Simulation summary

We ran a study of an altermagnet's splitting in HSE06 (with r2SCAN+rVV10's k-mesh correction) on Tl2Cu3Pd3O8 (C2/c) (remark: from a coarse k-mesh) and found that its average altermagnetic spin splitting (HSE06) is 0.094 eV.
We ran a study of an altermagnet's splitting in HSE06 (with r2SCAN+rVV10's k-mesh correction) on Na4Fe2ZnAs4 (I-42m) (remark: from a coarse k-mesh) and found that its average altermagnetic spin splitting (HSE06) is 0.126 eV.
We ran a study of an altermagnet's splitting in HSE06 (with r2SCAN+U+rVV10's k-mesh correction) on manganous chloride (Pnnm) (remark: from a coarse k-mesh) and found that its average altermagnetic spin splitting (HSE06) is 0.101 eV.
We ran a test of r2SCAN+U+rVV10's magnetic order (no splitting calculated) on cesium trichlorovanadate(II) (P6₃/mmc) and found that its average altermagnetic spin splitting (HSE06) is 0.000 eV.
When FeNF₃ (I4₁md) is calculated with a study of an altermagnet's splitting in HSE06 (with r2SCAN+U's k-mesh correction), the average altermagnetic spin splitting (HSE06) is 0.090 eV.
We ran a study of an altermagnet's splitting in HSE06 (with r2SCAN+U's k-mesh correction) on NiMn2Cl6 (Pnnm) and found that its average altermagnetic spin splitting (HSE06) is 0.086 eV.
When K₄MgCr₂F₁₁ (P4/mmm) is calculated with a test of r2SCAN+U's magnetic order (no splitting calculated), the average altermagnetic spin splitting (HSE06) is 0.000 eV.
We ran a study of an altermagnet's splitting in HSE06 (with r2SCAN+rVV10's k-mesh correction) on LiMnP (P4222) (remark: from a coarse k-mesh) and found that its average altermagnetic spin splitting (HSE06) is 0.054 eV.